Calculated properties

We ran PET-MAD, by classical dynamics on cubic GeTe (temperature: 400) and found that its linear thermal expansivity α averaged over 300–400 K in MD with a foundation potential is 8.4 ppm/K.